First-principles data

Compound  System  Functional  Remark  Result
a-InGaO (In:Ga = 2:1)  O atom (of those within 4 Å) whose 1s level changes most at an O vacancy (charge 0)  LAK with a full core hole on r2SCAN geometries  such values missed their lab check; a learned potential made the glass; some sites may ionize in a larger cell; some sites aren't minima in HSE06; some sites include a lasting rearrangement of the glass  1σ scatter of the O K-edge XAS center-of-gravity shift over 29 sites 0.16 eV; change in centroid energy of an atom's O K-edge absorption on introducing the defect, averaged over the 4 sites with a first coordination shell of 2 In and 1 Ga -0.01 eV; change in centroid energy of an atom's O K-edge absorption on introducing the defect, averaged over the 6 sites with a first coordination shell of 2 In and 2 Ga -0.08 eV; change in centroid energy of an atom's O K-edge absorption on introducing the defect, averaged over the 8 sites with a first coordination shell of 3 In and 1 Ga -0.08 eV; centroid shift of the O K-edge X-ray absorption, same atom with versus without the defect, mean over 3 sites bonded to 4 In -0.14 eV; change in centroid energy of an atom's O K-edge absorption on introducing the defect, averaged over the 5 sites with a first coordination shell of 1 In and 2 Ga -0.15 eV
In-Ga-Zn oxide (amorphous, 3:2:1 metal atomic ratio)  hydroxyl's O at interstitial H (charge +1)  LAK with a full core hole on r2SCAN geometries  such values missed their lab check; a learned potential made the glass; some sites include a lasting rearrangement of the glass  1σ scatter of the O K-edge XAS center-of-gravity shift over 32 sites 0.26 eV; change in centroid energy of an atom's O K-edge absorption on introducing the defect, averaged over the 3 sites with a first coordination shell of 1 Ga and 1 Zn 0.79 eV; centroid shift of the O K-edge X-ray absorption, same atom with versus without the defect, mean over 4 sites bonded to 2 In 0.97 eV; change in centroid energy of an atom's O K-edge absorption on introducing the defect, averaged over the 8 sites with a first coordination shell of 2 In and 1 Ga 0.97 eV; change in centroid energy of an atom's O K-edge absorption on introducing the defect, averaged over the 4 sites with a first coordination shell of 2 In and 1 Zn 0.83 eV; change in centroid energy of an atom's O K-edge absorption on introducing the defect, averaged over the 5 sites with a first coordination shell of 1 In and 1 Ga 1.12 eV
amorphous In-Zn oxide (In:Zn = 1:3)  O atom (of those within 4 Å) whose 1s level changes most at an O vacancy (charge +2)  r2SCAN with a full core hole  such values missed their lab check; a learned potential made the glass; some sites include a lasting rearrangement of the glass  1σ scatter of the O K-edge XAS center-of-gravity shift over 34 sites 0.29 eV; change in centroid energy of an atom's O K-edge absorption on introducing the defect, averaged over the 8 sites with a first coordination shell of 2 In and 2 Zn -0.01 eV; change in centroid energy of an atom's O K-edge absorption on introducing the defect, averaged over the 14 sites with a first coordination shell of 1 In and 3 Zn -0.01 eV; centroid shift of the O K-edge X-ray absorption, same atom with versus without the defect, mean over 8 sites bonded to 4 Zn -0.10 eV